Crystal & Case & Theory & Remark & Result \\
\hline
amorphous In-Ga oxide (In:Ga = 1:1) & O atom (bonded to 3 Ga at 1.87 to 2.18 Å), defect-free, quenched sample 2 & LAK on r2SCAN geometries & such values missed their lab check; a learned potential made the glass & ¹⁷O quadrupolar coupling constant C_Q 6.26 MHz \\
amorphous InGaZnO$_4$ & O atom (bonded to 1 In and 3 Zn; 3.18 Å from the defect) at interstitial H (charge +1; as a hydroxyl; nearest metals Ga at 2.5 Å, Zn at 2.5 Å, Zn at 2.7 Å, Ga at 2.8 Å and Ga at 3.0 Å) & HSE06 on r2SCAN geometries & such values missed their lab check; a learned potential made the glass; includes a lasting rearrangement of the glass & ¹⁷O quadrupolar coupling constant C_Q -1.45 MHz \\
amorphous indium gallium zinc oxide with an atomic ratio of In:Ga:Zn = 1:1:2 & O atom (bonded to 1 In, 1 Ga and 2 Zn; 3.83 Å from the defect) at interstitial H (charge +1; as a hydroxyl; nearest metals Zn at 2.3 Å, Ga at 2.4 Å, Ga at 2.7 Å, Zn at 2.9 Å and Zn at 3.1 Å) & r2SCAN & such values missed their lab check; a learned potential made the glass; includes a lasting rearrangement of the glass & ¹⁷O quadrupolar coupling constant C_Q -2.43 MHz; electric field gradient asymmetry parameter 0.60 \\
amorphous indium gallium zinc oxide with an atomic ratio of In:Ga:Zn = 2:1:1 & O atom (bonded to 4 In; 3.04 Å from the defect) at interstitial H (charge -1; as a hydroxyl; nearest metals In at 2.4 Å, In at 2.6 Å, Zn at 2.6 Å, In at 2.6 Å and In at 3.3 Å) & HSE06 on r2SCAN geometries & such values missed their lab check; a learned potential made the glass; it may ionize in a larger cell; metals trap two of the electrons, and in HSE06 such forms are almost never as stable as charge +1 & ¹⁷O quadrupolar coupling constant C_Q -2.78 MHz \\
amorphous In$_2$O$_3$ & O atom (neighbours In at 2.12 Å (which has 6 O), In at 2.19 Å (6 O), In at 2.22 Å (6 O), In at 2.30 Å (6 O); 2.67 Å from the defect) at interstitial H (charge -1; as H on metal; nearest metals In at 1.8 Å, In at 2.0 Å, In at 2.2 Å, In at 3.0 Å and In at 3.4 Å) & HSE06 on r2SCAN geometries & such values missed their lab check; a learned potential made the glass; usually not the lowest form at this charge; includes a lasting rearrangement of the glass & ¹⁷O quadrupolar coupling constant C_Q 2.76 MHz; electric field gradient asymmetry parameter 0.59 \\
amorphous indium gallium zinc oxide with an atomic ratio of In:Ga:Zn = 10:1:1 & O atom (bonded to 3 In and 1 Zn; 3.60 Å from the defect) at interstitial H (charge +1; as a hydroxyl; nearest metals In at 2.5 Å, In at 2.6 Å, In at 2.7 Å, In at 2.9 Å and In at 3.1 Å) & HSE06 on r2SCAN geometries & such values missed their lab check; a learned potential made the glass; includes a lasting rearrangement of the glass & ¹⁷O quadrupolar coupling constant C_Q 2.21 MHz \\
amorphous indium gallium zinc oxide with an atomic ratio of In:Ga:Zn = 1:1:4 & O atom (bonded to 2 In and 2 Zn; 3.00 Å from the defect) at an O vacancy (charge 0; the missing O was bonded to 4 Zn; nearest metals Zn at 1.7 Å, Zn at 1.8 Å, Zn at 2.0 Å, Zn at 2.1 Å and Zn at 2.8 Å) & LAK on r2SCAN geometries & such values missed their lab check; a learned potential made the glass & ¹⁷O quadrupolar coupling constant C_Q 2.82 MHz \\
amorphous In-Zn oxide (In:Zn = 1:5) & O atom (of a hydroxyl; neighbours Zn at 2.04 Å (which has 5 O), In at 2.14 Å (5 O), Zn at 2.14 Å (4 O); H at 1.017 Å; 1.02 Å from the defect) at interstitial H (charge -1; as a hydroxyl; nearest metals Zn at 2.3 Å, Zn at 2.3 Å, In at 2.5 Å, Zn at 2.6 Å and Zn at 2.6 Å) & LAK on r2SCAN geometries & such values missed their lab check; a learned potential made the glass; it may ionize in a larger cell; metals trap two of the electrons, and in HSE06 such forms are almost never as stable as charge +1; includes a lasting rearrangement of the glass; the sign means little, as η is near 1 & ¹⁷O quadrupolar coupling constant C_Q -3.53 MHz; electric field gradient asymmetry parameter 0.70 \\
amorphous indium gallium zinc oxide with an atomic ratio of In:Ga:Zn = 5:1:6 & O atom (bonded to 1 In, 1 Ga and 2 Zn; 2.79 Å from the defect) at an O vacancy holding one H (charge -1; as H on metal; the missing O was bonded to 1 In and 3 Zn; nearest metals Zn at 1.6 Å, Zn at 1.8 Å, In at 2.0 Å, Zn at 2.2 Å and Zn at 3.1 Å) & r2SCAN & such values missed their lab check; a learned potential made the glass; it may ionize in a larger cell; metals trap two of the electrons, and in HSE06 such forms are almost never as stable as charge +1 & ¹⁷O quadrupolar coupling constant C_Q 2.20 MHz; electric field gradient asymmetry parameter 0.29 \\
amorphous indium gallium zinc oxide with an atomic ratio of In:Ga:Zn = 4:1:1 & O atom (bonded to 3 In and 1 Zn; 3.47 Å from the defect) at an O vacancy (charge +2; the missing O was bonded to 3 In and 1 Zn; nearest metals In at 2.4 Å, In at 2.4 Å, In at 2.5 Å, Zn at 2.5 Å and Zn at 3.2 Å) & HSE06 on r2SCAN geometries & such values missed their lab check; a learned potential made the glass & ¹⁷O quadrupolar coupling constant C_Q -1.70 MHz \\
amorphous indium gallium zinc oxide with an atomic ratio of In:Ga:Zn = 2:1:2 & O atom (bonded to 3 In and 1 Ga; 2.84 Å from the defect) at an O vacancy holding two H (charge 0; as two H on metals; the missing O was bonded to 2 In, 1 Ga and 1 Zn; nearest metals Zn at 1.9 Å, In at 2.2 Å, Ga at 2.3 Å, In at 2.6 Å and Zn at 3.1 Å) & r2SCAN & such values missed their lab check; a learned potential made the glass; includes a lasting rearrangement of the glass & ¹⁷O quadrupolar coupling constant C_Q 1.37 MHz; electric field gradient asymmetry parameter 0.81 \\
amorphous indium gallium zinc oxide with an atomic ratio of In:Ga:Zn = 1:3:6 & O atom (bonded to 1 In, 1 Ga and 1 Zn; 3.33 Å from the defect) at an O vacancy (charge 0; the missing O was bonded to 1 In and 2 Zn; nearest metals Zn at 1.6 Å, Zn at 1.7 Å, In at 1.9 Å, Zn at 3.0 Å and Zn at 3.0 Å) & LAK on r2SCAN geometries & such values missed their lab check; a learned potential made the glass & ¹⁷O quadrupolar coupling constant C_Q 4.81 MHz \\
a-InGaO (In:Ga = 3:1) & O atom (bonded to 4 In; 3.65 Å from the defect) at an O vacancy (charge +2; the missing O was bonded to 3 In and 1 Ga; nearest metals Ga at 1.9 Å, In at 2.3 Å, In at 2.5 Å, In at 2.5 Å and In at 3.4 Å) & LAK on r2SCAN geometries & such values missed their lab check; a learned potential made the glass; includes a lasting rearrangement of the glass & ¹⁷O quadrupolar coupling constant C_Q 1.51 MHz \\
amorphous indium gallium zinc oxide with an atomic ratio of In:Ga:Zn = 3:1:1 & O atom (bonded to 1 In, 1 Ga and 1 Zn; 2.43 Å from the defect) at interstitial H (charge -1; as a hydroxyl; nearest metals Zn at 2.3 Å, Zn at 2.5 Å, In at 2.5 Å, In at 2.8 Å and Ga at 3.0 Å) & r2SCAN & such values missed their lab check; a learned potential made the glass; metals trap two of the electrons, and in HSE06 such forms are almost never as stable as charge +1; includes a lasting rearrangement of the glass & ¹⁷O quadrupolar coupling constant C_Q -3.71 MHz; electric field gradient asymmetry parameter 0.67 \\
amorphous indium gallium zinc oxide with an atomic ratio of In:Ga:Zn = 1:3:2 & O atom (neighbours Ga at 1.80 Å (which has 4 O), Ga at 1.83 Å (4 O), Ga at 2.01 Å (5 O); 2.87 Å from the defect) at an O vacancy holding two H (charge 0; as two H on metals; the missing O was bonded to 2 Ga and 1 Zn; nearest metals Ga at 1.9 Å, Ga at 2.0 Å, Zn at 2.2 Å, Ga at 3.1 Å and Ga at 3.2 Å) & LAK on r2SCAN geometries & such values missed their lab check; a learned potential made the glass & ¹⁷O quadrupolar coupling constant C_Q 4.56 MHz; electric field gradient asymmetry parameter 0.21 \\
amorphous In-Ga-Zn oxide (In:Ga:Zn = 3:1:2) & O atom (bonded to 2 In and 2 Zn; 3.89 Å from the defect) at an O vacancy holding one H (charge +1; as H on metal; the missing O was bonded to 1 In and 3 Zn; nearest metals Zn at 2.0 Å, In at 2.1 Å, Zn at 2.4 Å, Zn at 2.5 Å and Zn at 3.4 Å) & HSE06 on r2SCAN geometries & such values missed their lab check; a learned potential made the glass & ¹⁷O quadrupolar coupling constant C_Q 3.22 MHz \\